TaW [Cmmm]
functional: PBEsol with spin–orbit coupling
resistivity rise at 300 K: 0.36 % per K
resistivity at 77 K: 1.0 μΩ cm
resistivity of 8nm wire along best of three axes at 300 K: 14 μΩ cm
current weighted mean free path at 300 K: 11 nm
Drude lifetime at 300 K: 12 fs
electronic thermal conductivity by Wiedemann Franz at 300 K: 110 W/(m K)

Pd2Zn [No. 62]
functional: r2SCAN
resistivity rise at 300 K: 0.35 % per K
resistivity at 77 K: 1.1 μΩ cm
resistivity of 8nm wire along best of three axes at 300 K: 12 μΩ cm
current weighted mean free path at 300 K: 32 nm
Drude lifetime at 300 K: 38 fs
electronic thermal conductivity by Wiedemann Franz at 300 K: 120 W/(m K)